O_i near the SiO₂/4H-SiC interface on the polar c-plane faces, 0.6 Å into the amorphous SiO2 from interface 2, the C face, (000-1), of 4H-SiC against SiO2, bonded to 1 C + 2 Si at charge +2, bonded to 2 Si at charge -2, Fermi level at the VBM of 4H-SiC, against O2 molecules by r²SCAN (remark: one site in one model; not checked against measurements) -> defect formation energy in charge state +1 -1.05 eV, defect formation energy in charge state 0 -2.24 eV, defect formation energy in charge state -1 0.22 eV, defect formation energy in charge state -2 2.54 eV
molecule of O₂ occupying an interstice in an amorphous oxide of In and Ga in the atomic ratio 2:1, at a site beside a void where it rests at charge 0 as a triplet O2 molecule, with O bonded to In at 2.33 Å, In at 2.52 Å, and O bonded to In at 2.64 Å, In at 2.65 Å, Fermi level at the conduction band minimum, against O2 gas by HISS (remark: a learned potential made the glass; not checked against measurements, and a related check on crystals missed; without dispersion; one site in one model) -> formation energy in charge state -1 0.54 eV, formation energy in charge state -2 -0.95 eV
AlH3F adsorbed on Al/Ru-terminated RuAl(110) by rev-vdW-DF2 (remark: this method missed its lab check) -> E_f [reference phases: Al(s), HF(g), H₂(g)] -3.91 eV
O vacancy near the interface of amorphous SiO₂ on single-layer MoS₂, 5.1 Å into the amorphous SiO2 from interface 1, at a site bonded to 2 Si, Fermi level at the VBM of monolayer MoS2, against O2 molecules by HSE06+D3(BJ) (remark: one site in one model; not checked against measurements) -> defect formation energy in charge state +1 5.66 eV, defect formation energy in charge state 0 5.13 eV
H(ads) on Ir(111) predosed with Cl to 7.8 atoms per nm², 1.03 nm² cell by r²SCAN+rVV10//rev-vdW-DF2 (remark: the same calculation in rev-vdW-DF2 missed its lab check on clean surfaces; the search may have missed a lower arrangement of the layer) -> H₂(g)-referenced formation energy -0.21 eV, shift in adsorption energy vs. the clean surface (positive if weaker) 0.41 eV
Al(CH₃)(ads) on (Al,Rh)-terminated RhAl(110) with Cl preadsorbed at 4.0 nm⁻², 1.01 nm² cell by rev-vdW-DF2 (remark: this method missed its lab check on clean surfaces) -> E_f [reference phases: Al(s), CH₄(g), H₂(g)] -0.87 eV, shift in adsorption energy vs. the clean surface (positive if weaker) 0.09 eV
H_i defect in amorphous In-Ga-Sn oxide, cation ratio In:Ga:Sn = 4:1:1, mean over sites, Fermi level at the conduction band minimum, against ½H2 by HSE06 (relaxed in HSE06) (remark: a learned potential made the glass; not checked against measurements) -> formation energy in charge state +1 -1.18 eV, DFE in charge state -1 (hydride only in charge state -1) 1.48 eV
SiClCH₃ on a tetragonal MoSi₂(110) surface terminated by both Mo and Si atoms by optB88-vdW//rev-vdW-DF2 (remark: the same calculation in rev-vdW-DF2 missed its lab check) -> formation energy w.r.t. CH₄(g) + SiH₄(g) + HCl(g) + H₂(g) -1.66 eV
ZrCp2Cl adsorbed on Si-terminated ZrSi2(021) (axes c < a < b) by r²SCAN+rVV10//rev-vdW-DF2 (remark: the same calculation in rev-vdW-DF2 missed its lab check) -> E_f (vs. Zr(s), CH₄(g), HCl(g), H₂(g)) 7.86 eV
H_i near HfO₂/Ga-terminated GaAs(001), 4.4 Å into the amorphous HfO2 from interface 2, the lower cation-terminated (001) face of GaAs against HfO2, bonded to 1 O at charge +1, bonded to 2 Hf at charge -1, Fermi level at the VBM of GaAs, against H2 molecules by HSE (remark: one site in one model; not checked against measurements) -> defect formation energy in charge state -1 1.54 eV
Cl_i defect in amorphous In-Ga-Zn oxide, cation ratio In:Ga:Zn = 3:1:1, at a site where it rests at charge -1 as a chloride ion, with Cl bonded to Ga at 2.47 Å, In at 2.68 Å, In at 2.92 Å, Fermi level at the conduction band minimum, against ½Cl2 by HISS (remark: a learned potential made the glass; not checked against measurements; one site in one model) -> formation energy in charge state -1 -0.20 eV
SiH₃SiH₂ on rhodium(111) with a Me-amd precoverage of 2.5 per nm², 1.57 nm² cell, Me-amd: N,N'-dimethylacetamidinate by RPBE//rev-vdW-DF2 (remark: the same calculation in rev-vdW-DF2 missed its lab check on clean surfaces; an adsorbate has partly split) -> formation energy relative to SiH₄(g) and H₂(g) -1.93 eV
CH₂ on Si-terminated CoSi₂(111) with 5.4 N atoms per nm² preadsorbed, 1.12 nm² cell by rev-vdW-DF2 (remark: this method missed its lab check on clean surfaces; the surface itself rearranges; the layer rearranges into a lower form than its reference; may include a further rebuilding of the surface; the layer is metastable) -> formation energy relative to CH₄(g) and H₂(g) 0.78 eV, shift in adsorption energy vs. the clean surface (positive if weaker) -0.01 eV
Si vacancy near the interface between SiO₂ and relaxed Si₀.₂₅Ge₀.₇₅(001), 0.2 Å into the amorphous SiO2 from interface 1, at a site bonded to 2 O + 2 Si, Fermi level at the VBM of Si0.25Ge0.75, against Si by r²SCAN (remark: one site in one model; the defect moves or rebonds away from this site; includes a wider rearrangement of the stack; not checked against measurements) -> defect formation energy in charge state -1 2.47 eV
HfSiO₄/Si(001) interface with a nearby oxygen vacancy, 4.0 Å into the amorphous HfSiO4 from interface 1, the upper (001) face of Si against HfSiO4, at a site bonded to 2 Hf + 1 Si, Fermi level at the VBM of Si, against O2 molecules by r²SCAN (remark: one site in one model; includes a wider rearrangement of the stack; a nearby site is lower; a lower state of another sort isn't counted; the defect moves or rebonds away from this site; not converged with the cell's size; a lower structure may be missing; not checked against measurements) -> defect formation energy in charge state +2 5.11 eV
Ti(NH3)CpCl adsorbed on N/Ti-terminated TiN(100) by RPBE//rev-vdW-DF2 (remark: the same calculation in rev-vdW-DF2 missed its lab check) -> formation energy relative to Ti(s), CH₄(g), HCl(g), NH₃(g) and H₂(g) 4.15 eV
interstitial O near the interface of amorphous HfO2 on amorphous InGaZn4O7, 4.0 Å into the amorphous InGaZn4O7 from interface 2, bonded to 1 O at charge +2, bonded to 4 Zn at charge -2, Fermi level at the VBM of amorphous InGaZn4O7, against O2 molecules by r²SCAN (remark: one site in one model; not converged with the cell's size; not checked against measurements) -> defect formation energy in charge state +2 0.17 eV, defect formation energy in charge state +1 0.54 eV
N on O's site in amorphous Ga-Zn oxide (Ga:Zn = 1:1), at an O site originally bonded to Ga at 1.85 Å, Ga at 1.89 Å, Zn at 1.97 Å, Fermi level at the conduction band minimum, against ½N2 and ½O2 by DD-PBE0 (remark: a learned potential made the glass; not checked against measurements, and a related check on crystals missed; a single hole may be bound too weakly; one site in one model) -> formation energy in charge state 0 4.67 eV
interstitial H near the Ge(001)/HfO₂ interface, 2.3 Å into the Ge from interface 2, the lower (001) face of Ge against HfO2, bonded to 2 Ge at charge +1, bonded to 1 Ge at charge -1, Fermi level at the VBM of Ge, against H2 molecules by r²SCAN (remark: one site in one model; not checked against measurements) -> defect formation energy in charge state +1 1.24 eV, defect formation energy in charge state 0 1.44 eV
N on O's site near the interface of amorphous Al2O3 on amorphous InGa3Zn2O8, 1.8 Å into the amorphous Al2O3 from interface 1, at a site bonded to 2 Al + 1 Ga, Fermi level at the VBM of amorphous InGa3Zn2O8, against N2 molecules and O2 molecules by HSE (remark: one site in one model; includes a wider rearrangement of the stack; not checked against measurements) -> defect formation energy in charge state +2 1.04 eV
SiH₃ on NiSi(111) (Ni/Si termination) precovered by N,N′-dimethylacetamidinate at 1.9 per nm², 1.54 nm² cell, Me-amd: N,N'-dimethylacetamidinate by r²SCAN+rVV10//rev-vdW-DF2 (remark: the same calculation in rev-vdW-DF2 missed its lab check on clean surfaces; the layer rearranges into a higher form than its reference, and a lower one may exist; the search may have missed a lower arrangement of the layer) -> formation energy relative to SiH₄(g) and H₂(g) -0.63 eV
CH₂CH(CH₂)NH adspecies on the Al termination of NiAl(100) by r²SCAN+rVV10//rev-vdW-DF2 (remark: the same calculation in rev-vdW-DF2 missed its lab check) -> formation energy E_f with respect to gaseous CH₄, NH₃ and H₂ 0.27 eV
an O vacancy near the interface of SiO2 on Si(001) (model 3), 5.6 Å into the amorphous SiO2 from interface 1, at a site bonded to 2 Si, Fermi level at the VBM of Si, against O2 molecules by HISS (remark: one site in one model; includes a wider rearrangement of the stack; not converged with the cell's size; not checked against measurements) -> defect formation energy in charge state +2 6.38 eV
interstitial Cl in amorphous In-Ga-Zn oxide (In:Ga:Zn = 4:1:1), at a site where it rests at charge -1 as a chloride ion, with Cl bonded to In at 2.60 Å, In at 2.77 Å, In at 2.85 Å, In at 2.87 Å, Fermi level at the conduction band minimum, against ½Cl2 by HSE06 (relaxed in HSE06) (remark: a learned potential made the glass; not checked against measurements; one site in one model) -> formation energy in charge state -1 -0.26 eV
atomic H adsorbed on Co/Si-terminated CoSi(100) precovered with 0.6 iPr-dad per nm², 1.56 nm² cell, iPr-dad: 1,4-diisopropyl-1,4-diazabutadiene by rev-vdW-DF2 (remark: this method missed its lab check on clean surfaces) -> H₂(g)-referenced formation energy -0.38 eV
O_i near the a-Al₂O₃/a-In₃GaZn₂O₈ interface, 1.3 Å into the amorphous Al2O3 from interface 1, bonded to 2 O at charge +2, bonded to 3 Al at charge -2, Fermi level at the VBM of amorphous In3GaZn2O8, against O2 molecules by HISS (remark: one site in one model; includes a wider rearrangement of the stack; not converged with the cell's size; its depth differs with its charge; not checked against measurements) -> defect formation energy in charge state +2 -0.71 eV
NH₂NH* on Ru(101̄5) with C5H5 preadsorbed at 1.8 nm⁻², 1.69 nm² cell by optB88-vdW//rev-vdW-DF2 (remark: the same calculation in rev-vdW-DF2 missed its lab check on clean surfaces) -> formation energy relative to NH₃(g) and H₂(g) 0.24 eV
vacant Si site near the boundary between Si₃N₄ and a Si(001) substrate, 9.3 Å into the Si from interface 1, at a site bonded to 4 Si, Fermi level at the VBM of Si, against Si by HSE (remark: one site in one model; the defect moves or rebonds away from this site; the carrier is trapped on other atoms nearby; not checked against measurements) -> defect formation energy in charge state -2 5.73 eV
SiH₂Cl on Si-terminated NbSi₂(101̄2) with 16.3 F atoms per nm² preadsorbed, 1.53 nm² cell by rev-vdW-DF2 (remark: this method missed its lab check on clean surfaces; the surface itself rearranges; the layer rearranges into a higher form than its reference, and a lower one may exist; the layer has a lower arrangement that the search missed; may include a further rebuilding of the surface) -> formation energy E_f with respect to gaseous SiH₄, HCl and H₂ -0.08 eV, shift in adsorption energy vs. the clean surface (positive if weaker) 1.70 eV
Cu(CH3NC(CH2)NCH3) adsorbed on Al/Cu-terminated θ-CuAl2(101) by optB88-vdW//rev-vdW-DF2 (remark: the same calculation in rev-vdW-DF2 missed its lab check) -> E_f (vs. Cu(s), CH₄(g), NH₃(g), H₂(g)) 3.48 eV
SiH2Cl adsorbed on Si-terminated IrSi(011) (axes b < a < c) precovered with 2.5 CH2CHCH2 per nm², 1.57 nm² cell by r²SCAN+rVV10//rev-vdW-DF2 (remark: the same calculation in rev-vdW-DF2 missed its lab check on clean surfaces) -> formation energy E_f with respect to gaseous SiH₄, HCl and H₂ -2.80 eV, shift in adsorption energy vs. the clean surface (positive if weaker) -0.10 eV
O at an interstitial site in amorphous In-Ga oxide (In:Ga = 1:5 at. ratio), at a site where it rests at charge 0 as a peroxide ion, with O bonded to Ga at 2.00 Å, Ga at 2.09 Å, and O bonded to Ga at 1.87 Å, Ga at 1.99 Å, Fermi level at the conduction band minimum, against ½O2 by DD-PBE0 (remark: a learned potential made the glass; not checked against measurements, and a related check on crystals missed; one site in one model) -> formation energy in charge state -2 -2.59 eV